{"compound": "monoclinic Ag8Zn4Ga", "space_group": "C2/m", "method": "r²SCAN", "optical dielectric constant (real part, 633 nm)": -17, "imaginary part of the dielectric function at 633 nm": 12}
{"compound": "orthorhombic LaYbSe3", "space_group": "Cmcm", "method": "r²SCAN+rVV10", "optical dielectric constant (real part, 633 nm)": 7.4, "imaginary part of the dielectric function at 633 nm": 1.4}
{"compound": "tetragonal SrMgSn3", "space_group": "I-4m2", "method": "r²SCAN", "optical dielectric constant (real part, 633 nm)": 2.8, "imaginary part of the dielectric function at 633 nm": 25}
{"compound": "cubic RuRhAl2", "space_group": "Fm-3m", "method": "r²SCAN", "optical dielectric constant (real part, 633 nm)": 3.2, "imaginary part of the dielectric function at 633 nm": 9.1}
{"compound": "tetragonal CaAu4Ga2", "space_group": "I4/mmm", "method": "r²SCAN", "optical dielectric constant (real part, 633 nm)": -19, "imaginary part of the dielectric function at 633 nm": 18}
{"compound": "Y3Ni7Ge4", "space_group": "C2/m", "method": "r²SCAN", "optical dielectric constant (real part, 633 nm)": -2.0, "imaginary part of the dielectric function at 633 nm": 18}
{"compound": "orthorhombic Ni2Ge3", "space_group": "Pnma", "method": "r²SCAN", "optical dielectric constant (real part, 633 nm)": 2.7, "imaginary part of the dielectric function at 633 nm": 26}
{"compound": "orthorhombic Pd2Pt2P", "space_group": "Ccc2", "method": "r²SCAN", "optical dielectric constant (real part, 633 nm)": -5.8, "imaginary part of the dielectric function at 633 nm": 21}
{"compound": "orthorhombic YFeCo", "space_group": "Imma", "method": "r²SCAN", "optical dielectric constant (real part, 633 nm)": -2.8, "imaginary part of the dielectric function at 633 nm": 24}
{"compound": "tetragonal Sc4CuIn3", "space_group": "P4/mmm", "method": "r²SCAN", "optical dielectric constant (real part, 633 nm)": 2.7, "imaginary part of the dielectric function at 633 nm": 17}
{"compound": "orthorhombic Ag4Au8Ga", "space_group": "Pmm2", "method": "r²SCAN", "optical dielectric constant (real part, 633 nm)": -18, "imaginary part of the dielectric function at 633 nm": 5.7}
{"compound": "orthorhombic Sc5Ga2Sn2", "space_group": "Cmce", "method": "r²SCAN", "optical dielectric constant (real part, 633 nm)": -1.2, "imaginary part of the dielectric function at 633 nm": 13}
{"compound": "orthorhombic Zr4Ni3Pd", "space_group": "Pmm2", "method": "r²SCAN", "optical dielectric constant (real part, 633 nm)": 0.52, "imaginary part of the dielectric function at 633 nm": 20}
{"compound": "tetragonal Cu2TeBr", "space_group": "P4mm", "method": "r²SCAN+rVV10", "optical dielectric constant (real part, 633 nm)": 1.9, "imaginary part of the dielectric function at 633 nm": 2.7}
{"compound": "Y2Zn2Ga3", "space_group": "Cmcm", "method": "r²SCAN", "optical dielectric constant (real part, 633 nm)": 9.1, "imaginary part of the dielectric function at 633 nm": 26}
{"compound": "triclinic TaV2Mo6", "space_group": "P-1", "method": "r²SCAN", "optical dielectric constant (real part, 633 nm)": -2.9, "imaginary part of the dielectric function at 633 nm": 28}
{"compound": "monoclinic Mg2RhSn2", "space_group": "C2/m", "method": "r²SCAN", "optical dielectric constant (real part, 633 nm)": -1.1, "imaginary part of the dielectric function at 633 nm": 15}
{"compound": "Y6BiAs3S2", "space_group": "C2/m", "method": "r²SCAN", "optical dielectric constant (real part, 633 nm)": 6.1, "imaginary part of the dielectric function at 633 nm": 4.5}
{"compound": "Sr3In2Ga4", "space_group": "C2/m", "method": "r²SCAN", "optical dielectric constant (real part, 633 nm)": -2.8, "imaginary part of the dielectric function at 633 nm": 17}
{"compound": "tetragonal MgRh2As", "space_group": "P4/mmm", "method": "r²SCAN", "optical dielectric constant (real part, 633 nm)": 4.3, "imaginary part of the dielectric function at 633 nm": 21}
{"compound": "tetragonal Ag4Zn4Al", "space_group": "I4/mmm", "method": "r²SCAN", "optical dielectric constant (real part, 633 nm)": -20, "imaginary part of the dielectric function at 633 nm": 19}
{"compound": "Sc3RhIn2GaGe2", "space_group": "Amm2", "method": "r²SCAN", "optical dielectric constant (real part, 633 nm)": 11, "imaginary part of the dielectric function at 633 nm": 19}
{"compound": "cubic HfNbFe2", "space_group": "Fm-3m", "method": "r²SCAN", "optical dielectric constant (real part, 633 nm)": 3.7, "imaginary part of the dielectric function at 633 nm": 31}
{"compound": "hexagonal Mg3PdCu2In3", "space_group": "P-62m", "method": "r²SCAN", "optical dielectric constant (real part, 633 nm)": -14, "imaginary part of the dielectric function at 633 nm": 23}
{"compound": "orthorhombic SrRuAl4", "space_group": "Pmma", "method": "r²SCAN", "optical dielectric constant (real part, 633 nm)": 8.2, "imaginary part of the dielectric function at 633 nm": 17}
{"compound": "orthorhombic Zr2Rh5Sb", "space_group": "Pbam", "method": "r²SCAN", "optical dielectric constant (real part, 633 nm)": 11, "imaginary part of the dielectric function at 633 nm": 30}
{"compound": "orthorhombic InNb2S4", "space_group": "Imm2", "method": "r²SCAN", "optical dielectric constant (real part, 633 nm)": 13, "imaginary part of the dielectric function at 633 nm": 4.6}
{"compound": "orthorhombic Ag5Zn6", "space_group": "Immm", "method": "r²SCAN", "optical dielectric constant (real part, 633 nm)": -17, "imaginary part of the dielectric function at 633 nm": 11}
{"compound": "rhombohedral Ag3Zr3S8", "space_group": "R-3m", "method": "r²SCAN", "optical dielectric constant (real part, 633 nm)": 9.6, "imaginary part of the dielectric function at 633 nm": 4.7}
{"compound": "TiRhPdGe", "space_group": "I-4m2", "method": "r²SCAN", "optical dielectric constant (real part, 633 nm)": 8.6, "imaginary part of the dielectric function at 633 nm": 23}
{"compound": "tetragonal SrScPd2", "space_group": "P4/mmm", "method": "r²SCAN", "optical dielectric constant (real part, 633 nm)": -7.1, "imaginary part of the dielectric function at 633 nm": 13}
{"compound": "Cu4Au3Al", "space_group": "P4/mmm", "method": "r²SCAN", "optical dielectric constant (real part, 633 nm)": -16, "imaginary part of the dielectric function at 633 nm": 10}